r2SCAN predicts that orthorhombic hafnium silver carbide (Hf$_3$AgC) in Cmcm has a volume of 18 Å³ per atom.